Calculated properties

HSE06 (partly with r²SCAN force constants) + T-matrix and Boltzmann transport gives the point defect La_Al in zinc blende AlP (space group F-43m) (neutral, defect concentration 1 × 10²⁰ cm⁻³) (remark: the same calculation in r2SCAN missed its lab check; from a small supercell, whose images affect the defect strongly) a LTC at 300 K with the defect modelled solely by its mass difference ΔM of 43.8 W/m·K and a lattice thermal conductivity at 300 K with defect scattering from force-constant changes only of 43.2 W/m·K. RPBE predicts that Mn diffusion along the Σ5 (210)[001] symmetric tilt grain boundary in fcc Rh (remark: the same calculation in r2SCAN missed its lab check) has a migration energy of the substitutional manganese–rhodium vacancy complex along [001] of 1.10 eV, a migration energy of the substitutional manganese–rhodium vacancy complex along [1-20] of 1.35 eV, an Em(Mn_i) along [001], interstitial or interstitialcy of 0.99 eV and an Em(Mn_i) along [1-20], interstitial or interstitialcy of 1.28 eV. ωB97M-V//ωB97X-D3(BJ) predicts that the gas-phase dissociation W(CO)5(PMe3) → W(CO)5 + PMe3 (remark: not checked against measurements) has a BDE at 0 K of 2.27 eV. r2SCAN predicts that F-43m GaSb containing 5.5×10²⁰ cm⁻³ of N_Sb defects (3.12% of Sb sites) (periodic neutral dopants, pristine r2SCAN+rVV10 cell) has a mean Δa/a0 (free cell) of -0.795 % and a linear lattice strain per unit dopant concentration of -14.48 Å³. r²SCAN+rVV10//rev-vdW-DF2 gives Hf(CH3O)(CH3)* dissociation into Hf(CH3O)* and CH3* on the Hf/N-terminated HfN(100) surface (remark: the same calculation in rev-vdW-DF2 missed its lab check) a reaction barrier measured from the adsorbed reactant of 1.55 eV. HISS gives a Ga vacancy near the interface of Al2O3 on In0.5Ga0.5As(001) with As surface termination (interface 1 (Al2O3 on the upper As-terminated In0.5Ga0.5As(001) face), 5.4 Å into the In0.5Ga0.5As) (remark: one site in one model; a metastable level in HSE06; the defect moves or rebonds away from this site; the same calculation in HSE06 missed its lab check) a Fermi level position above the In0.5Ga0.5As VBM where the stable charge state changes between +3 and +2 of 0.30 eV and a Fermi level position above the In0.5Ga0.5As VBM where the stable charge state changes between 0 and -1 of 0.54 eV. optB86b-vdW on r²SCAN geometries predicts that Ga migration by the vacancy mechanism in AuAl2 (space group Fm-3m) (on Al's site, paired with a vacancy of Al) (remark: not checked against measurements; activation energies built on it missed their lab check) has an Em (3D) of 0.91 eV and a peak energy of the highest impurity–vacancy exchange step, measured from the most strongly bound impurity–vacancy pair of 0.66 eV. RPBE gives Ta at the Cu(111)/C-terminated 3C-SiC(-1-1-1) coincidence interface (area per solute 0.72 nm², supercell with 13:9 surface cells, rotation angle 13.9°, in-plane strains in SiC of -1.4% and -1.4%) (remark: not checked against measurements; an idealized interface, with no sites tried inside the SiC) an E_seg at the most favorable segregation site, relative to a substitutional site in bulk Cu (negative if bound) of -1.54 eV. HSE06 on r²SCAN geometries gives the recoil ejection of Br from the surface of reconstructed OH-terminated amorphous InGaZnO4 after substitution of OH by Br at an areal density of 0.9 nm⁻² (momentum imparted along the outward normal to the topmost atom, Br, held to the surface by 1 Br-In bond, 1.16 nm² surface cell at 0 K) (remark: not checked against measurements; a learned potential made the glass) a single-point removal energy of neutral Br with no geometry optimization of 3.80 eV. TASK predicts that H interstitial near the interfaces of HfO2 on SiO2 on Si(001) (interface 2, first SiO2/HfO2 contact, site 4.8 Å inside a-HfO2, coordinated by 1 O at q = +1, by 3 Hf at q = -1) (remark: one site in one model; one charge is only metastable; the H stays a proton, with its electrons on the stack's own atoms; the same calculation in HSE06 missed its lab check) has a (+1/0) charge transition level above the Si VBM of 1.28 eV and a (0/-1) charge transition level above the Si VBM of -1.70 eV. r²SCAN ΔSCF predicts that Cl on C's site next to a vacancy of C in 4H-SiC (space group P63mc) (4H polytype, charge +3, on the C site with 4 Si at 1.89 Å and the C site with 4 Si at 1.88 to 1.90 Å, atom: Cl with 4 Si at 2.24 to 2.61 Å, part of the defect) (remark: such values missed their lab check, which had only other elements) has a Cl 2p XPS chemical shift vs. Cl on the C site (q = +3) of -0.36 eV, a Cl 2p BE shift due to initial-state effects, relative to the Cl-on-C defect at q = +3 of -0.37 eV and a final-state component of the Cl 2p CLS (vs. Cl_C with q = +3) of 0.01 eV. harmonic transition-state theory on RPBE//rev-vdW-DF2 gives H2* dissociation to 2 H* on Al3Ti(110) (Al-terminated, 11.4 Cl/nm² precoverage) (1.4 nm² of surface per periodic cell) (remark: the layer has a lower arrangement that the search missed; the barrier may be far too high, as the path may not begin at the reactant's lowest pose; the surface itself rearranges; may include a further rebuilding of the surface; a lower path may have been missed; DFT didn't follow the whole path) a decadic logarithm of the reactive sticking coefficient at 300 °C in the absence of blocking by the layer of -10.3. r²SCAN on HSE06 geometries gives Co on Ti's site in rutile TiO2 (space group P42/mnm) (charge -2, spin 3/2, about D2h symmetry, nucleus: O with 2 Ti at 1.87 to 1.88 Å and 1 Co at 2.05 Å, 2.05 Å from the atom with the most spin, mean of 2 alike) a ¹⁷O nuclear quadrupole coupling e²Qq/h of -1.82 MHz and a spin density integrated over the atom's Voronoi cell of 0.034 electrons. G0W0@ωB97X-D3(BJ)//ωB97X-D3(BJ) gives gaseous Cu(acac)(CO) (name: (acetylacetonato)(carbonyl)copper) (remark: not checked against measurements) an ionization energy of occupied level 19, counted from the highest, degenerate levels grouped of 16.9 eV, an ionization energy of occupied level 20, counted from the highest, degenerate levels grouped of 17.5 eV, an ionization energy of occupied level 21, counted from the highest, degenerate levels grouped of 19.0 eV, an ionization energy of occupied level 22, counted from the highest, degenerate levels grouped of 19.9 eV, an ionization energy of occupied level 23, counted from the highest, degenerate levels grouped of 22.4 eV and an ionization energy of occupied level 24, counted from the highest, degenerate levels grouped of 23.7 eV. r²SCAN+rVV10 predicts that the etch step (*Si)2SiBr2 + Br(g) → (*Si)SiBr3 + *Si• (Br• breaking the Si-Si back bond; once the site has reacted with 1 Br2) on Si(100)-(2×1) slab fully Br-capped at the dimers, one Br per dimer atom (simulation cell with a 1.18 nm² cross-section parallel to the surface) (remark: not checked against measurements; includes the strain of a crowded layer; one ligand starts as a bridge to another atom; other bonds change too; without the halogen atom's spin-orbit coupling) has an energy change from the separated reactants to the product of -1.36 eV. HSE06 predicts that monoclinic (P21/c) HfO2 where Al occupies 6.25% of the cation sites and H occupies 3.12% of the anion sites (unstressed, disorder represented by a single Hf30Al2O62H2 quasirandom cell) has an εr^S (static, mean) of 16.7, a smallest principal component of the clamped static dielectric tensor of 14.3, an intermediate principal static dielectric constant at constant strain of 17.1 and a largest eigenvalue of the static dielectric tensor at fixed strain of 18.9. HSE06 gives C_O-Ca_Al in corundum (Al2O3) (lowest-energy configuration for each charge state) (remark: the supercell may bias an open shell's anisotropy; not checked against measurements) a ΔE^f (q = -1, EF = Ev, hydrostatic, ΔV/V0 = -1.5%) of 434 meV, a ΔE^f (q = -1, EF = Ev, hydrostatic, ΔV/V0 = +1.5%) of -427 meV, an E_form(ε_biax = -2%) − E_form(ε_biax = 0), (001) plane, q = -1, EF = EV of 936 meV, an E_form(ε_biax = +2%) − E_form(ε_biax = 0), (001) plane, q = -1, EF = EV of -1144 meV, a ΔE_form (-1% strain, uniaxial stress ∥ [100], q = -1, EF at VBM, most stable orientation) of 129 meV and a ΔE_form (+1% strain, uniaxial stress ∥ [100], q = -1, EF at VBM, most stable orientation) of -242 meV. r²SCAN ΔSCF on r²SCAN+rVV10 geometries gives a Si atom (bonded to N and 3 C) of intact adsorbed SiMe3(NMe2) on bare zinc-blende ZnS(110) (areal coverage of 0.82 per square nanometer) (remark: not checked against measurements) an EB(Si 2p3/2) − EB(Si 2p3/2, Si bonded to N and 3 C in SiMe3(NMe2) gas) of 0.48 eV, a Si 2p3/2 CLS, initial-state component, relative to Si bonded to N and 3 C in Me3SiNMe2(g) of 1.54 eV and a screening-induced part of the Si 2p3/2 core-level shift relative to the Si bonded to N and 3 C in free Me3SiNMe2 molecules of -1.06 eV. r²SCAN ΔSCF predicts that a Zn atom (neighbours O at 1.95, 1.98 and 2.02 Å; H at 1.76 Å; nearest metal Zn at 2.90 Å; 1.76 Å from the defect) at an O vacancy holding two H (charge +2; as one H on metal and a hydroxyl; the missing O was bonded to 4 Zn; nearest metals Zn at 1.9 Å, Zn at 1.9 Å, Zn at 2.1 Å, Zn at 3.2 Å and Zn at 3.4 Å) in amorphous InZnO_x (In/Zn = 1/3) (remark: not checked against measurements; a learned potential made the glass; without the cell's charged background, about 0.2 eV higher per unit of positive charge) has a Zn 2p XPS binding energy shift vs. the mean over Zn atoms in the defect-free film of 0.69 eV. G0W0@ωB97X-D3(BJ)//ωB97X-D3(BJ) gives gaseous RuEt(CO)2 (name: dicarbonyl(ethyl)ruthenium) (remark: not checked against measurements) an ionization energy of occupied level 7, counted from the highest, degenerate levels grouped of 9.2 eV, an ionization energy of occupied level 8, counted from the highest, degenerate levels grouped of 13.1 eV, an ionization energy of occupied level 9, counted from the highest, degenerate levels grouped of 13.7 eV, an ionization energy of occupied level 10, counted from the highest, degenerate levels grouped of 14.7 eV, an ionization energy of occupied level 11, counted from the highest, degenerate levels grouped of 15.3 eV and an ionization energy of occupied level 12, counted from the highest, degenerate levels grouped of 15.5 eV. r2SCAN predicts that Pb dissolved interstitially in a-SiCN:H with 39% H (q = 0, mean over supercells) (remark: the glass is a bond-switching model) has a saddle-point strain energy of the amorphous network during migration of 4.57 eV. RPBE//rev-vdW-DF2 gives the reaction Ni(tmeda)Cl2(g) + 2/7 O2(g) → Ni(s) + 6/7 tmeda(g) + 2/7 HCN(g) + 4/7 CO(g) + 2 HCl(g) (tmeda: tetramethylethylenediamine) (remark: this method missed its lab check, putting depositions too far uphill) a reaction energy (electronic) of 0.42 eV, a reaction Gibbs energy at 200 °C with all gaseous species at partial pressures of 1 bar of -1.79 eV, a reaction Gibbs energy at 300 °C with all gaseous species at partial pressures of 1 bar of -2.18 eV and a reaction Gibbs energy at 400 °C with all gaseous species at partial pressures of 1 bar of -2.57 eV. r²SCAN+rVV10 gives the reaction Ge-Se + H2S → Ge-SH + H-Se of one molecule with one Ge-Se bond in glassy GeSe2 (at one typical 2.39 Å bond of the attacked GeSe4 unit, leaving Se shared by 2 Ge with a bond angle of 80°, product-state values) (remark: a learned potential made the glass) a q_Bader(attacked Ge) of 1.08 e, a Bader charge q(Se) of the leaving atom of -0.15 e, a partial charge (Bader) on the molecule's S of -0.39 e and a Bader charge of the transferred hydrogen of -0.06 e. HSE06+D3(BJ) gives S_O near the amorphous HfO2/MoS2 monolayer heterointerface (layer: amorphous HfO2, distance from interface 2: 0.9 Å, bonded atoms: 3 Hf) (remark: one site in one model; a metastable level; a nearby site is lower; a lower state of another sort isn't counted; includes a wider rearrangement of the stack; this method missed its lab check; includes rebonding) an unrelaxed +1 → +2 transition level above the valence band of monolayer MoS2 of 0.43 eV, a reorganisation energy released in charge state +2 after vertical charge transition from +1 of 1.69 eV and a mass-weighted atomic displacement on charge capture or emission, ΔQ (+2/+1) of 15.1 amu^½ Å. DD-PBE0 on HSE06 geometries gives Cd on Ga's site next to O on P's site in zinc-blende GaP (space group F-43m) (charge -1, spin 1/2, about C3v symmetry, nucleus: P with 4 Ga at 2.36 to 2.38 Å, 6.08 Å from the atom with the most spin, mean of 6 alike) (remark: this charge is never the stable one; probably depends on the cell's size; the isotropic part lacks core polarization) an A_iso(³¹P) of 59.4 MHz and a b(³¹P) (A∥ = a + 2b) of 1.79 MHz. ωB97M-V//r²SCAN+rVV10 predicts that the etch reaction CaO(s) + 2 HCl(g) + CO(g) → CaCl2(CO)(g) + H2O(g) of bulk CaO (space group Fm-3m) (remark: only r2SCAN+rVV10 has a lab check's verdict) has a ΔE_rxn per atom removed (overall reaction) of 0.56 eV. PBEsol on HSE06 geometries predicts that Ag_Zn-F_O in wurtzite ZnO (charge +1, spin 1/2, about Cs symmetry, nucleus: O with 4 Zn at 1.94 to 2.04 Å, 3.04 Å from the atom with the most spin) has a ¹⁷O Fermi contact term of -13.4 MHz, an anisotropic part b of the ¹⁷O hyperfine interaction (A∥ = a_iso + 2b) of -2.11 MHz, a ¹⁷O nuclear quadrupole coupling e²Qq/h of -0.45 MHz and a spin density integrated over the atom's Voronoi cell of 0.016 electrons. ωB97M-V/SMD//B3LYP-D4 predicts that the aqueous reaction H2O2 + H8O6Si4 (SMILES O[Si]1(O)O[SiH2]O[SiH2]O[SiH2]O1) → Si(OH)2(OOH)(OSiH2OSiH2OSiH2OH) (pure water as a continuum only, non-dissociated solutes at 1 mol/L) (remark: checked against only a few measurements) has a reaction free energy at 25 °C of 51.2 kJ/mol and an electronic reaction energy ΔE of 6.7 kJ/mol. r2SCAN predicts that the point defect S_i in monoclinic ZrO2 (space group P21/c) (in the energetically most favorable arrangement on its migration route) (remark: a rival form or path lies close; not checked against measurements) has a relaxation volume in charge state +2 with the Fermi level at the valence band maximum of 9.7 Å³ and a relaxation volume ΔV_rel of the +2 charge state, Fermi energy at the conduction band edge of 10.0 Å³. r²SCAN molecular dynamics predicts that the recoil ejection of Ge from the surface of bare rutile GeO2(110) (kick along the outward normal to the Ge atom, which has 5 Ge-O bonds to the surface and lies 1.48 Å below the highest atom, 1.07 nm² cell at 0 K, one trajectory after a recoil of 15.68 eV) has a force pulling the Ge atom back toward the surface at 77.42 fs of 1.86 eV/Å, a force pulling the Ge atom back toward the surface at 95.42 fs of 1.15 eV/Å and a force pulling the Ge atom back toward the surface at 116.42 fs of 0.59 eV/Å. HSE06 predicts that the point defect Co_Mo in 2H-MoSe2 (space group P63/mmc) (μi = μi(pure element) for every species) (remark: a hybrid suits this metal reservoir poorly; not checked against measurements) has a formation energy (EF = Eg/2) of 3.42 eV, a ground-state defect charge for EF − EV = Eg/2 of -1 e, a formation energy at the VBM for charge state +1 of 3.54 eV, a formation energy at the VBM for charge state 0 of 3.57 eV, a formation energy at the VBM for charge state -1 of 4.12 eV and a formation energy at the VBM for charge state -2 of 5.08 eV. r²SCAN with semicore states gives a Zn atom (bonded to 4 O at 1.91 to 2.04 Å) in amorphous GaZnO_x (Ga/Zn = 1/5) (sample 5, generated by quenching, no defect introduced) (remark: such values missed their lab check; a learned potential made the glass; the sign means little, as η is near 1) a C_Q(⁶⁷Zn) of 20.6 MHz.